Calculated properties

Hg3S2Se (space group R3m, rhombohedral) by HSE12s => computed minimum direct energy gap 0.166 eV
CuGa4AlTe8 (space group P-42m, tetragonal) by PBEsol => median optical excitation energy 3.095 eV
Ba6NiAu (space group P-31c) by PET-OMat-S (machine-learned potential) => elastic stiffness coefficient c44 6.97 GPa, Hill-averaged Poisson ratio 0.247, isotropic aggregate VP 2.148 km/s, speed of sound (shear waves, polycrystal) 1.244 km/s, θD from elastic constants 111.0 K
TaPt2SSe5 (space group P3m1, trigonal) by rVV10 => formation energy per atom -0.47 eV per atom
ZnTl3AsSe4 (space group P1, triclinic), +1% biaxial strain parallel to (001) by HSEsol => computed band gap Eg 0.68 eV
HgTa2O6 (space group P4_2/mnm, tetragonal), +1.5% biaxial strain parallel to (001) by SevenNet-l3i5 (machine-learned potential) => strain energy 4.200 meV atom⁻¹, average in-plane stress (tensile positive) 3.405 GPa
NaClF (space group I4/mmm, tetragonal) by B1WC => computed band gap Eg 3.47 eV
K4CuAgSbBi (space group Cm, monoclinic) by GW (G0W0@r²SCAN) => computed band gap Eg 1.75 eV
Ru2CuAl (space group P4/mmm, tetragonal) by LDA => elastic stiffness coefficient c33 332.5 GPa, elastic stiffness coefficient c44 186.4 GPa, Hill-averaged Poisson ratio 0.296, isotropic aggregate VP 6.496 km/s, speed of sound (shear waves, polycrystal) 3.497 km/s, θD from elastic constants 500.7 K
VH4 (space group Cccm, orthorhombic) by rev-vdW-DF2 => crystallographic density Dx 3.336 g cm⁻³, average nearest-neighbour interatomic distance 1.697 Å, a 3.177 Å, unit-cell parameter b 5.563 Å, c lattice constant 6.194 Å, average distance from the V site to its 4 nearest neighbors 1.730 Å
La4Ir3Sn (space group Pmm2, orthorhombic), at 3 GPa by vdW-DF-cx => D(E) averaged from about 0.2 eV below to about 0.2 eV above EF 0.616 states/eV per atom
PtCo3Ge2 (space group P-6m2) by LAK (remark: doubtful: it includes the strain energy of another functional's geometry) => formation energy per atom 0.08 eV per atom